Computed values

reaction Cu(P(CH3)3)(Cp)* → Cu(P(CH3)3)* + (Cp)* on Al-terminated θ-CuAl2(001) precovered with 6.0 C2H5 per nm², in-plane cell area 1.83 nm²; rev-vdW-DF2 (remark: the saddle has no imaginary mode on a rigid slab; the surface itself rearranges; the layer rearranges into a higher form than its reference, and a lower one may exist; the search may have missed a lower arrangement of the layer; getting through the layer probably has a higher barrier); length of the breaking Cu-C bond in the transition state: 2.60 Å; Bader charge on the adsorbate in the transition state (net): -1.94 e; change in forward activation energy on including zero-point energy: 0.00 eV